{"compound": "a-SiO₂ slab with 4.1 surface OH per nm²", "system": "reaction OH* + Si(OH)(OtBu)3 → C12H27O4Si* + H2O (Si(OH)(OtBu)3 = tris(tert-butoxy)(hydroxy)silane), simulation cell cross-section 1.45 nm²", "method": "HSE06-D3(BJ)//r2SCAN+rVV10", "remark": "not checked against measurements; one patch of a glass that a learned potential made; the slab has a lower form", "final-state energy with products adsorbed, relative to reactants at infinite separation [eV]": -1.63, "net reaction energy with reactants and products at infinite separation [eV]": -0.97, "E(separated products) − E(separated reactants), with the surface annealed [eV]": -1.05, "desorption energy E_des of the gas-phase product [eV]": 0.66}